Simulation summary

Crystal	System	Theory	Remark	Activation barrier (from the adsorbed state) [eV]
clean vicinal Si(001)-2×1 with rebonded SB steps	reaction AsH2C(CH3)3(g) → AsHC(CH3)3* + H* (dissociative adsorption) at the two atoms of the upper terrace's last dimer (bare Si and bare Si), lateral cell area of 4.73 nm²	RPBE//r2SCAN+rVV10	r2SCAN+rVV10 missed its lab check on barriers; a bare dimer is flat rather than buckled in some state; other bonds change too; the steps were kept buckled, though a level form with spins is lower in some methods	0.64